DFT results

amorphous form of InGaZnO4, Zn atom (bonded to 5 O; 2.66 Å from the defect) at interstitial H (charge +1; as a hydroxyl; nearest metals Ga at 2.5 Å, Zn at 2.5 Å, Zn at 2.7 Å, Ga at 2.8 Å and Ga at 3.0 Å) by LAK on r²SCAN geometries (remark: such values missed their lab check; a learned potential made the glass; includes a lasting rearrangement of the glass) → ⁶⁷Zn NQCC (C_Q) 16.3 MHz
first transition state in the aqueous cleavage of the Ga-O bond of Ga(OH)2(H2O)-OSi(OH)3 (a cluster model of a silicate of Ga) by HCl, 3 further explicit waters, etchant at 1 mol/L, its parts already together, a path on which the metal first binds the new group; at this point: Ga-Cl forms by ωB97M-V/SMD//B3LYP-D4 → Wiberg bond index of the Ga–O bond to the leaving group 0.64, IAO charge on the central Ga atom 1.32 e, IAO partial charge of the leaving oxygen atom -1.01 e, Wiberg bond order (WBO) of the forming gallium–chlorine bond 0.25